Calculated properties

a mean-field microkinetic model on r²SCAN+rVV10//rev-vdW-DF2 (worse than guessing on published processes) run on thermal ALD of Ir on Ir(211) from Ir(CH2CHCHCH2)Cp, then CH3OH, doses: 10 Pa for 2 s then 100 Pa for 10 s, with 5 s purges (remark: this model missed its lab check; every site acts as a step edge in the model; the precursor already loosens a ligand as it lands; the model has no sink for the precursor's carbon, so any that stays limits growth; no growth of Ir, with solid C favoured; that may be false, as this functional puts deposition too far uphill) finished: net Ir growth per cycle (100 °C) = 0.00 atoms/nm²